First-principles data

crystal & symmetry & functional & result \\
\hline
cubic Mg3WO6 & Ia-3, No. 206 & hybrid DFT (HSE06) & theoretical smallest valence-to-conduction band separation at the same k-point 4.95 eV \\
rhombohedral ZnAl2O4 (zinc aluminate) & R3m, No. 160 & hybrid DFT (HSE06) & theoretical band-gap energy 5.41 eV \\
orthorhombic ScZrC & Imma, No. 74 & DFT (r2SCAN) & magnetic moment 0.00 μB per atom \\
alpha-BaZr(PO4)2 & - & DFT (r2SCAN) & theoretical density 3.85 g/cm³; cohesive energy of the solid 6.18 eV per atom \\